Calculated properties

| Crystal | Space group | System | Functional | Remark | Result |
|---|---|---|---|---|---|
| Mg4AuGaSi | P4/mmm | (112) surface | r²SCAN | - | work function Φ 4.0 eV |
| TbAlB4 | No. 55 | - | r²SCAN | - | E_form -0.6 eV atom⁻¹ |
| Tl2W3Te7I6(3-1-21) | No. 157 | - | r²SCAN+rVV10 | perhaps lowered by a distortion | γ_surf 0.2 J m-2 |
| Ti10GeSi5 | I422 | - | r²SCAN | - | calculated bandgap energy 0.0 eV |
| RhBO3 | P63/m | - | r²SCAN | - | absolute ratio of negative- to positive-Grüneisen mode contributions to thermal expansion at room temperature, calculated with r²SCAN 9 % |
| FeHfTe | No. 216 | - | r²SCAN | - | E_form -0.3 eV atom⁻¹ |
| SrCaPbSe3 | I4mm | temperature: 600, bands: hse06, carriers: electrons, doping: 19 | perturbation theory (r²SCAN) | - | ion-clamped dielectric constant passed to AMSET 7.9 |
| KNbO2 | No. 187 | - | r²SCAN | - | modulus of rigidity 96 GPa; E 238 GPa |